Calculated properties

Q: What does r2SCAN give for Fe substituting for Ni in La2NiPtO6 (C2/m) (1 in 4) (remark: not the ground state)?
A: The lattice constant a is 9.731 Å, the lattice constant b is 5.523 Å, the lattice constant c is 5.668 Å, the mean distance from the doped site to its 6 nearest neighbours is 2.020 Å and the change in volume per atom is 0.500 %.

Q: What does r2SCAN give for a bromine dopant on a sulfur site in a sheet of YSI (1/12 substitution)?
A: The lattice constant a is 4.190 Å, the lattice constant b is 5.405 Å, the height between the outermost atoms is 6.650 Å, the mean distance from the doped site to its 4 nearest neighbours is 2.964 Å and the change in area per atom is 1.058 %.

Task: estimate the r2SCAN result for Sn3Ge6Si (No. 8).
Answer: lattice constant a 13.85 Å, lattice constant b 4.190 Å and lattice constant c 10.27 Å

Task: estimate the HSE06 result for Cd18Se6Te11S (No. 157).
Answer: lattice constant a 7.820 Å and lattice constant c 22.14 Å